When a surface C atom (bonded to 3 H, and to Xe of the adsorbate; 2.0 Å above the adsorbate-free surface's top heavy atom) beside reacted XeF2 (split into CH3FXe (with CH3 from the slab, with no bond to the surface) and F (on Si)) on α-cristobalite SiO2(101) with a surface Si–CH3 density of 4.9 nm⁻² (adsorbed at a surface density of 0.61 × 10¹⁴ per cm²) is calculated with r²SCAN ΔSCF on r²SCAN+rVV10 geometries (remark: its lab check passed, but had no case like this; other products may be lower), the C 1s binding energy (referenced to the vacuum level of the adsorbate-free surface, calibrated to one measured line) is 290.43 eV.